At the DFT (r2SCAN) level, orthorhombic chromium(II) phosphide [#62] shows a formation energy of -0.45 eV atom⁻¹.
According to r2SCAN+rVV10, monoclinic Al(OH)2Br·2H2O [#15] has a formation energy of -1.49 eV atom⁻¹.